α-cristobalite SiO2(101) slab bearing 4.9 single silanols (≡Si-OH) per square nanometer of surface, band of the O-H stretch of weakly hydrogen-bonded OH bonded to Si (the higher in wavenumber of 2 such; 2 modes per cell) at the reacting site before the step O-H* + Hf(OEt)4 → O-Hf(OEt)3* + EtOH, computational cell 1.6 nm² in area | r2SCAN+rVV10 (remark: such values missed their lab check in r2SCAN+rVV10; rough for a hydrogen-bonded group) | anharmonic wavenumber (Morse estimate): 3582 cm-1